First-principles data

magnesium iridium silicide (Mg3Ir3Si8) [F-43m], (110) slab, MgSi2-terminated, with 2 Ir and 4 Si beneath | r2SCAN | work function: 4.2 eV
tetragonal lanthanum oxide fluoride, point defect Mg_La, in the growth that favours it most | r²SCAN with HSE06 band edges (remark: further charges may be stable) | formation energy with Fermi level at valence band top (charge 0): 2.65 eV | formation energy with Fermi level at valence band top (charge -1): 3.92 eV